formula; space group; case; functional; remark; result
cobalt zirconium silicide Co₆ZrSi₄; P6̄m2; neutral missing Si atom (9-fold site), supercell of 33 atoms; r2SCAN; -; "average displacement of first-nearest-neighbor atoms away from the defect site -0.108 Å; maximum host-atom displacement Δr_max 0.172 Å"
NiCu₄Ag₂Zn intermetallic; P4/mmm; -; r2SCAN; -; heat of formation 0.08 eV atom⁻¹
lanthanum cobalt copper oxide La₂CoCuO₆; R3̄; -; r2SCAN; doubtful; total magnetic moment per atom 0.20 Bohr magnetons per atom
In2AlSb3; Pmmn; (001) surface, 10.5 Å film; HSE06; -; calculated bandgap energy 0.00 eV
Zr₈CN₂; C2/m; (001) facet, 9.7 Å thick film; r2SCAN; -; surface energy γ 1.63 J/m2
Ag₃ZnIn₃ intermetallic; P6₃/mmc; (0001) facet, 6.7 Å thick film; r2SCAN+D3(BJ)-ATM; -; surface energy γ 0.94 J/m2
hexagonal tantalum heminitride; P3̄1m; Sb dopant on a Ta site, on 1 of 18 sublattice sites; mBEEF; doubtful: it includes the strain energy of another functional's geometry; energy of substitution 4.11 eV
Ti₅Rh₄Pt intermetallic; P4/mmm; -; HSE06; doubtful: it includes the strain energy of another functional's geometry; heat of formation -0.91 eV atom⁻¹
Ba₂HfS₂Se₂; I4/mmm; (001) facet, 16.2 Å thick film; LDA; doubtful: it includes the strain energy of another functional's geometry; surface energy γ 0.38 J/m2
ScPbIO₆; P312; (112̄0) facet, 8.1 Å thick film; LDA; doubtful: it includes the strain energy of another functional's geometry; surface energy γ 1.18 J/m2
Hf3TiN4; P4/mmm; -; HSE06; -; density of electronic states g(E) within roughly 0.4 eV on either side of the Fermi level 0.305 states/eV per atom
copper bismuth oxide CuBi₃O₆; P2/m; (110) facet, 6.3 Å thick film; vdW-DF2; -; electron affinity χ 4.59 eV
magnesium mercury selenide Mg₃Hg₂Se₅; I4̄m2; (100) facet, 8.5 Å thick film; PBEsol; -; calculated bandgap energy 1.19 eV
MnCo3Ru2; Amm2; -; PBEsol; -; V/N 11.2 Å³/atom
CaZnPH; R3̄m; (112̄0) facet, 9.9 Å thick film; vdW-DF3-opt1; -; electron affinity χ 3.12 eV
ZrPtSe₂Te₂; P3̄m1; -; r2SCAN-L; -; density of electronic states g(E) within roughly 0.4 eV on either side of the Fermi level 0.312 states/eV per atom